Simulation summary

compound  case  functional  remark  E_HOMO of the slab's top half (vs. vacuum level) [eV]  LUMO level of the upper half of the slab relative to vacuum [eV]
a rearranged form of bare monoclinic HfO2(001), after replacing 0.9 O per nm² by 2 Cl each  1.05 nm² cell  HSE06//r2SCAN+rVV10  -  -8.91  -3.06
HBr/SiO2(0001) (α-quartz, 4.9 molecules nm⁻² adsorbed on the clean siloxane-bridged surface)  simulation cell with a 1.44 nm² cross-section parallel to the surface  r2SCAN+rVV10  a rebuilt layer, which a real surface needn't reach  -7.72  -1.56
reconstructed, initially bare β-Ga2O3(010) surface with 5.1 HBr/nm² adsorbed  simulation cell with a 1.37 nm² cross-section parallel to the surface  r2SCAN+rVV10  a rebuilt layer, which a real surface needn't reach  -7.31  -3.88
(111) surface of cubic bixbyite In2O3, initially clean, following adsorption of 6.8 HBr nm⁻²  simulation cell with a 1.78 nm² cross-section parallel to the surface  r2SCAN+rVV10  a rebuilt layer, which a real surface needn't reach  -7.54  -5.11